First-principles data

Pd$_2$Mo$_3$V$_3$ in R32 / r²SCAN (remark: without LO-TO splitting) / highest zone-center phonon frequency 263 cm⁻¹
SrInO6I in P312 / r²SCAN (remark: without LO-TO splitting) / highest zone-center phonon frequency 699 cm⁻¹
Zn$_2$Sr$_2$Sb$_2$O in P6$_3$/mmc / GGA-PBEsol (remark: without LO-TO splitting) / highest zone-center phonon frequency 547 cm⁻¹
AlAsS3Se in P1 / r²SCAN (remark: without LO-TO splitting) / highest zone-center phonon frequency 448 cm⁻¹
PbTi$_5$ in Cmmm / HSE (remark: without LO-TO splitting) / highest zone-center phonon frequency 299 cm⁻¹
WSnS$_2$Se$_2$ in P$\bar{6}$m2 / r2SCAN+rVV10 (remark: without LO-TO splitting) / highest zone-center phonon frequency 376 cm⁻¹
SnCdK$_2$S$_3$Se in Cm / GGA-PBEsol (remark: without LO-TO splitting) / highest zone-center phonon frequency 338 cm⁻¹
Sc$_2$PN in P4/mmm, P = 4.5 GPa / HSE12 (remark: without LO-TO splitting) / highest zone-center phonon frequency 476 cm⁻¹
B$_5$AlP$_4$As$_2$ in P3m1 / GGA-PBEsol (remark: without LO-TO splitting) / highest zone-center phonon frequency 856 cm⁻¹
GaYO$_3$ in R$\bar{3}$c / MACE-MPA-0+D3(BJ) (machine-learned potential) (remark: without LO-TO splitting) / highest zone-center phonon frequency 708 cm⁻¹
Bi$_4$Sb$_2$S$_3$ in P$\bar{3}$m1, +2.25% biaxial strain in (0001), no Poisson relaxation / HSE06+D3 (remark: without LO-TO splitting) / highest zone-center phonon frequency 218 cm⁻¹
Cd$_2$K$_2$OSe$_2$ in C2/m, (010) biaxial strain, ε = +3% / HSE (remark: without LO-TO splitting) / highest zone-center phonon frequency 543 cm⁻¹
PdMo$_4$ in Fmmm / GGA-PBEsol (remark: without LO-TO splitting) / highest zone-center phonon frequency 265 cm⁻¹
Ca2Zn3Si in R-3m / HSE (remark: without LO-TO splitting) / highest zone-center phonon frequency 222 cm⁻¹
Mg$_3$RbKGeP$_4$ in P2 / r²SCAN (remark: without LO-TO splitting) / highest zone-center phonon frequency 381 cm⁻¹
CaLaIn4 in Imm2 / HISS (remark: without LO-TO splitting) / highest zone-center phonon frequency 167 cm⁻¹